First-principles data

Crystal  Theory  Result
tetragonal YSi2(001) deposited on YPtSb(110)  r²SCAN+rVV10  shortest interatomic distance across the interface 2.42 angstrom; interface dipole 0.86 eV
Fm-3m Pt(100) on P21/c ZnAs2(100)  r²SCAN+rVV10  shortest interatomic distance across the interface 2.42 angstrom; interface dipole 1.47 eV
Co2MnSi(110) deposited on InGaP2(100) [zincblende (110)]  r²SCAN+rVV10  shortest interatomic distance across the interface 2.19 angstrom; interface dipole 0.31 eV
TaB2(10-11) deposited on RbCl(100)  r²SCAN+rVV10  shortest interatomic distance across the interface 2.76 angstrom; interface dipole 1.41 eV
HfH2(101) deposited on Na2Te(111)  r²SCAN+rVV10  shortest interatomic distance across the interface 2.31 angstrom; interface dipole 1.48 eV
P4/mbm Mo3B2(201) on I-42d AgAlS2(101)  r²SCAN+rVV10  shortest interatomic distance across the interface 2.30 angstrom; interface dipole -0.02 eV
CoSi(100) deposited on YGe3(010)  r²SCAN+rVV10  shortest interatomic distance across the interface 2.34 angstrom; Φ(CoSi) − Φ(YGe3) -0.42 eV
Pm-3m TaIr3(100) on Fm-3m NaCl(100)  r²SCAN+rVV10  shortest interatomic distance across the interface 2.73 angstrom; interface dipole 2.19 eV
HoAs(100) deposited on Zn2SnO4(010) [spinel (110)]  r²SCAN+rVV10  shortest interatomic distance across the interface 2.16 angstrom; interface dipole -0.19 eV
ZnGeAs2(100) deposited on MgAl2O4(100)  r²SCAN+rVV10  shortest interatomic distance across the interface 1.88 angstrom
TmIn3(100) deposited on ZnSe2(100)  r²SCAN+rVV10  shortest interatomic distance across the interface 2.67 angstrom; interface dipole -1.08 eV
Pmn21 WTe2(001) on P43212 Y2Ge2O7(100)  r²SCAN+rVV10  shortest interatomic distance across the interface 2.95 angstrom; interface dipole -0.53 eV